Calculations on ScTaRu2 (space group No. 123) with r²SCAN yield an average net Bader charge per Sc atom of 1.54 e, an average net Bader charge per Ta atom of 1.15 e and an average net Bader charge per Ru atom of -1.35 e.
With r²SCAN, we obtain for Hf4Al3C6 (space group P63/mmc) an average net Bader charge per Hf atom of 2.04 e, an average net Bader charge per Al atom of 2.38 e and an average net Bader charge per C atom of -2.55 e.
With r²SCAN+U, we obtain for Pb2MnAlO2(BO3)2 (space group P21/c) an average net Bader charge per Pb atom of 1.39 e, an average net Bader charge per Mn atom of 1.86 e, an average net Bader charge per Al atom of 2.60 e, an average net Bader charge per B atom of 2.40 e and an average net Bader charge per O atom of -1.51 e.
With r²SCAN, we obtain for Pd2AuGa (space group P4/mmm) an average net Bader charge per Pd atom of -0.18 e, an average net Bader charge per Au atom of -0.36 e and an average net Bader charge per Ga atom of 0.73 e.
With r²SCAN, we obtain for HfNb (space group P21/m) an average net Bader charge per Hf atom of 0.48 e and an average net Bader charge per Nb atom of -0.48 e.
With r²SCAN+U, we obtain for AgCoPO4 (space group No. 82) an average net Bader charge per Ag atom of 0.71 e, an average net Bader charge per Co atom of 1.44 e, an average net Bader charge per P atom of 3.87 e and an average net Bader charge per O atom of -1.50 e.
With r²SCAN+rVV10, we obtain for Cs3BiSe3 (space group No. 198) an average net Bader charge per Cs atom of 0.78 e, an average net Bader charge per Bi atom of 0.83 e and an average net Bader charge per Se atom of -1.05 e.
With r²SCAN+U, we obtain for Fe2HfSnO6 (space group No. 1) an average net Bader charge per Fe atom of 1.45 e, an average net Bader charge per Hf atom of 2.72 e, an average net Bader charge per Sn atom of 2.58 e and an average net Bader charge per O atom of -1.37 e.